Computed values

manganese(II) oxide (P6_3mc), constrained to the CdO lattice by HSE -> maximum atom-resolved spin moment 4.603 μ_B; vs expt.: unstrained MnO (rock-salt, Fm-3m): ordered moment 4.7 μB (for Mn)
Cu2FeAlO4 (P-3m1) by HSE -> maximum atom-resolved spin moment 1.040 μ_B
SnMn4Se2Te3 (I-4m2) by mBEEF -> maximum atom-resolved spin moment 4.514 μ_B
Cu2MnHfS4 (Fmm2) by HISS -> maximum atom-resolved spin moment 4.513 μ_B
MoTlOCl4 (C2), uniaxially strained by +3% along [001] by HSE -> maximum atom-resolved spin moment 0.863 μ_B
Rb2RuF6 (P-3m1) by mBEEF -> maximum atom-resolved spin moment 1.642 μ_B
BaCo2Cl6 (P-31m) by HSE -> maximum atom-resolved spin moment 2.634 μ_B
ordered NpOI0.25Br0.75 (I4mm) by LDA+U -> maximum atom-resolved spin moment 4.021 μ_B
YCoF5 (C2/c) by HSE -> maximum atom-resolved spin moment 2.793 μ_B
Ca4RuO6 (R-3c), uniaxially strained by -2.4% along [0001] by HSE -> maximum atom-resolved spin moment 1.560 μ_B
Pt2Ni (Immm), AFM stacking of FM (110) layers by r²SCAN -> maximum atom-resolved spin moment 0.911 μ_B, E − E(FM start) 72.58 meV per Ni atom
MnAl2TiO6 (R3), (0001) in-plane biaxial strain of -1% by PBEsol+SOC (remark: not the ground state) -> maximum atom-resolved spin moment 4.339 μ_B, maximum absolute m_orb over all atomic sites 0.002 μ_B
Rb2KRuF6 (Fm-3m) by r2SCAN+SOC -> maximum atom-resolved spin moment 0.821 μ_B, maximum absolute m_orb over all atomic sites 0.377 μ_B
CrTiN2 (Pm), constrained to the CrWN2 lattice by HSE -> maximum atom-resolved spin moment 2.715 μ_B
triuranium octoxide (P-31m), sheared by +3.6% between the [1-100] and [11-20] axes by HSE -> maximum atom-resolved spin moment 0.876 μ_B
RuAgF6 (P-31c) by LDA -> maximum atom-resolved spin moment 2.020 μ_B
FeIr2 (P-3m1), parallel spins by LDA -> maximum atom-resolved spin moment 1.895 μ_B
Cu2GaFeO4 (P-6m2), sheared by +0.75% between the [1-100] and [0001] axes by HSE -> maximum atom-resolved spin moment 4.172 μ_B, energy relative to the unstrained structure 0.052 meV atom⁻¹, shear component of the stress tensor 0.197 GPa
BaAuNiF6 (C2) by HSE -> maximum atom-resolved spin moment 1.777 μ_B
BaCuSnF6 (C2) by MGGAC -> maximum atom-resolved spin moment 0.797 μ_B
cesium hexafluororhenate(IV) (P-3m1), (0001) in-plane biaxial strain of +1.5% by OFR2 -> maximum atom-resolved spin moment 2.508 μ_B
YbRuO3 (Pnma) by GGA-PBEsol -> maximum atom-resolved spin moment 0.715 μ_B
CsOsF6 (R-3m), +1% uniaxial strain along [1-100] by OFR2 -> maximum atom-resolved spin moment 2.154 μ_B
KGdO2 (R-3m) by GGA-PBEsol -> maximum atom-resolved spin moment 6.772 μ_B
uranium nitride bromide (P4/nmm) by rVV10+SOC -> maximum atom-resolved spin moment 1.673 μ_B, maximum absolute m_orb over all atomic sites 1.765 μ_B
lithium hexafluoromolybdate(IV) (P312) by MS-B86bl -> maximum atom-resolved spin moment 1.708 μ_B
LaMoO4 (I4_1/amd) by r²SCAN -> maximum atom-resolved spin moment 0.738 μ_B
Ba2SrRuS6 (I4/m), at 4.5 gigapascals by GGA-PBEsol -> maximum atom-resolved spin moment 0.000 μ_B
VScO3 (P6_3/mmc) by r²SCAN -> maximum atom-resolved spin moment 1.909 μ_B, median optical transition energy 7.006 eV
gadolinium disulfide (P2_1/c) by r2SCANh -> maximum atom-resolved spin moment 6.797 μ_B
H4MnAs3NS6 (R3) by HISS -> maximum atom-resolved spin moment 4.600 μ_B
NdMgPO (R-3m) by GGA-PBEsol -> maximum atom-resolved spin moment 2.846 μ_B